Simulation summary

[r2SCAN+U shifted to the HSE06 gap] monoclinic Cs₃CeAc₂O₆ (space group C2/m): refractive index at 589 nm normal to the ab plane = 1.88, index of refraction along a at a wavelength of 589 nm = 1.94, real part of the refractive index for E ∥ b at 589 nm = 1.94
[r2SCAN+rVV10 shifted to the HSE06 gap] monoclinic LiAlP₂Se₆ (space group C2): refractive index at 589 nm normal to the ab plane = 2.43, index of refraction along a at a wavelength of 589 nm = 3.02, real part of the refractive index for E ∥ b at 589 nm = 3.02
[r2SCAN+U+rVV10 shifted to the HSE06 gap] orthorhombic Tl₃Ni₂F₇ (space group Cmmm): index of refraction along a at a wavelength of 589 nm = 1.98, real part of the refractive index for E ∥ b at 589 nm = 1.99, refractive index for 589 nm light polarised parallel to the c-axis = 1.92
[r2SCAN+rVV10 shifted to the HSE06 gap] CdZnMnTe3 (space group Imm2): index of refraction along a at a wavelength of 589 nm = 2.96, real part of the refractive index for E ∥ b at 589 nm = 2.97, refractive index for 589 nm light polarised parallel to the c-axis = 2.99